DFT results

Compound  Symmetry  Case  Method  Remark  Result
TaVO5  #14  n-type conduction  HSE06  -  S (600 K, doping 1e+18 cm⁻³) -565 μV/K; S (600 K, doping 1e+19 cm⁻³) -368 μV/K; S (600 K, doping 1e+20 cm⁻³) -188 μV/K; S (600 K, doping 1e+21 cm⁻³) -37 μV/K
Bi2FeSnO6  P21/c  at 300 K  r2SCAN+U  -  50% quantile of the κL-weighted phonon frequency distribution for a 100 nm grain size 67 1/cm; 90% quantile of the κL-weighted phonon frequency distribution for a 100 nm grain size 286 1/cm
GST124 (GeSb2Te4)  #160  -  r2SCAN + spin-orbit coupling  The undoped crystal's own electrons and holes change the coefficient by 10 μV/K or more up to 10¹⁹ per cm³ at 300 K, up to 10²⁰ at 600 K and up to 10²⁰ at 900 K, and the second set's often at heavier doping and lower temperature too. Those values hang on the overlap, and on giving electrons and holes the same relaxation time. r2SCAN can close a real gap. HSE06 gives these bands no gap  intrinsic σ/τ along the a axis at 300 K 4.3 ×10¹⁸ per Ω m s; intrinsic σ/τ along the a axis at 600 K 7.9 ×10¹⁸ per Ω m s; intrinsic σ/τ along the a axis at 900 K 12 ×10¹⁸ per Ω m s; intrinsic σ/τ along c at 300 K 1.5 ×10¹⁸ per Ω m s; intrinsic σ/τ along c at 600 K 2.5 ×10¹⁸ per Ω m s; intrinsic σ/τ along c at 900 K 4.5 ×10¹⁸ per Ω m s
Ca2MgN2  #14  -  r2SCAN  without LO-TO splitting  highest optical phonon frequency at Γ 533 1/cm
Ag2GaBSe4  #82  n-type conduction  r2SCAN + spin-orbit coupling  -  maximum PF/τ at 300 K 1.4 ×10¹⁰ W/(m K² s); maximum PF/τ at 600 K 3.9 ×10¹⁰ W/(m K² s); maximum PF/τ at 900 K 7.1 ×10¹⁰ W/(m K² s)
RbLiZn2O3  P42/mnm  at 300 K  r2SCAN  -  κL along a 2.8 W m⁻¹ K⁻¹; κL,b 2.8 W m⁻¹ K⁻¹; phonon thermal conductivity parallel to c 6.0 W m⁻¹ K⁻¹
GaAl3As4  #215  hole transport  PBEsol on HSE06 bands + spin-orbit coupling  -  drift mobility at 300 K 230 cm2/V·s; weighted mobility (T = 300 K) 180 cm2/V·s; diffusivity D (T = 300 K) 5.9 cm²/s; transport relaxation time τ at 300 K 71 fs; percent of resistivity from LA and TA phonons (rounded to the nearest 5%) 25; conductivity mass (300 K) 0.54 m0
W2SeS3  #187  -  r2SCAN+rVV10 and r2SCAN  signs depend on the cell's orientation  e22 coefficient 0.00 C/m2
La4As2O4S5  #1  n-type conduction  r2SCAN + spin-orbit coupling  -  S (300 K, doping 1e+18 cm⁻³) -666 μV/K; S (300 K, doping 1e+19 cm⁻³) -467 μV/K; S (300 K, doping 1e+20 cm⁻³) -270 μV/K; S (300 K, doping 1e+21 cm⁻³) -85 μV/K
Sr2InSbO6  P21/c  at 300 K  r2SCAN  -  median mean free path of heat-carrying phonons 26 nm; κ-weighted median phonon speed 3.1 km s⁻¹; thermal-conductivity-weighted median phonon lifetime 8.5 ps
SrGe2F6  #12  -  r2SCAN+rVV10  without LO-TO splitting  highest optical phonon frequency at Γ 547 1/cm
Ba3Ti3O6(BO3)2  #189  n-type conduction  r2SCAN + spin-orbit coupling  -  maximum PF/τ at 300 K 6.9 ×10¹⁰ W/(m K² s); maximum PF/τ at 600 K 15 ×10¹⁰ W/(m K² s); maximum PF/τ at 900 K 19 ×10¹⁰ W/(m K² s)
BaCu2SiS4  #23  -  r2SCAN + spin-orbit coupling  -  undoped a-axis Seebeck coefficient at 900 K -370 μV/K; intrinsic b-axis thermopower at 900 K 133 μV/K; intrinsic Scc(900 K) -324 μV/K
AlPSe4  #112  T = 300 K  r2SCAN+rVV10  -  median mean free path of heat-carrying phonons 9.0 nm; κ-weighted median phonon speed 2.2 km s⁻¹; thermal-conductivity-weighted median phonon lifetime 3.6 ps
Cd2(SeO3)F2  #62  -  r2SCAN  -  mean phonon frequency ⟨ω⟩ for Cd atoms 130 1/cm; mean phonon frequency ⟨ω⟩ for Se atoms 257 1/cm; mean phonon frequency ⟨ω⟩ for O atoms 420 1/cm; mean phonon frequency ⟨ω⟩ for F atoms 254 1/cm
HfCuGe  #139  -  PBEsol + spin-orbit coupling  -  phonon energy at which the cumulative resistivity at 77 K reaches 50% of its total 14 meV
BaMnSi2S6  #15  -  r2SCAN  -  lattice vibrational free energy at 50 K 44 meV atom⁻¹; lattice vibrational free energy at 100 K 41 meV atom⁻¹; lattice vibrational free energy at 200 K 25 meV atom⁻¹; lattice vibrational free energy at 298 K 0.0 meV atom⁻¹; lattice vibrational free energy at 600 K -117 meV atom⁻¹; lattice vibrational free energy at 1000 K -330 meV atom⁻¹
MgPtO3  #161  n-type conduction  HSE06 + spin-orbit coupling  -  S (300 K, doping 1e+18 cm⁻³) -682 μV/K; S (300 K, doping 1e+19 cm⁻³) -485 μV/K; S (300 K, doping 1e+20 cm⁻³) -290 μV/K; S (300 K, doping 1e+21 cm⁻³) -122 μV/K
Li3AlGeO5  #33  -  r2SCAN  -  maximum longitudinal piezoelectric stress coefficient 1.05 C/m2; longitudinal d_max 9.3 pC/N; largest shear piezoelectric strain coefficient 11.7 pC/N; hydrostatic piezoelectric strain coefficient (magnitude) 1.2 pC/N; maximum g33 over all directions 126 mV m/N; largest squared electromechanical coupling coefficient for thickness vibration 10.4 %
Ca2ZnSbP  #11  -  HSE06  -  clamped-ion dielectric permittivity ε(∞) 9.00; RI 3.00; optical anisotropy Δn 0.449; sub-gap reflectivity R 0.250; αe 22.8 Å³ per formula unit
ZrCuSiAs-type LaZnAsO  -  T = 600 K  r2SCAN  -  κ_lat 3.0 W m⁻¹ K⁻¹; isotopically pure lattice thermal conductivity 3.0 W m⁻¹ K⁻¹; phonon thermal conductivity κph in grains of size 100 nm 2.4 W m⁻¹ K⁻¹; lattice thermal diffusivity αL 1.4 mm²/s; heat capacity at constant volume (Cv) 2.12 MJ/(m³ K); heat-capacity-weighted mean anharmonic linewidth relative to frequency (%) 4.5
Ca2ZnBiSb  #36  -  r2SCAN+rVV10  -  Ca a-axis RMS displacement at 298 K 0.108 angstrom; rms displacement of Ca along the b axis at 298 K 0.116 angstrom; u_rms,∥c(Ca, 298 K) 0.152 angstrom; Zn a-axis RMS displacement at 298 K 0.106 angstrom; rms displacement of Zn along the b axis at 298 K 0.128 angstrom; u_rms,∥c(Zn, 298 K) 0.128 angstrom
Cu2Al2Se3S  C2  -  r2SCAN  signs depend on the cell's orientation  lattice-mediated part of the Pockels coefficient r63 -0.40 pm/V; lattice-mediated part of the Pockels coefficient r52 -0.35 pm/V; lattice-mediated part of the Pockels coefficient r43 -0.44 pm/V; lattice-mediated part of the Pockels coefficient r41 -0.26 pm/V; lattice-mediated part of the Pockels coefficient r12 0.60 pm/V; lattice-mediated part of the Pockels coefficient r32 -0.37 pm/V
Cs3AuSi4  #59  -  r2SCAN  -  per-axis rms displacement of Cs atoms from equilibrium at 0 K 0.054 angstrom; per-axis rms displacement of Au atoms from equilibrium at 0 K 0.040 angstrom; per-axis rms displacement of Si atoms from equilibrium at 0 K 0.061 angstrom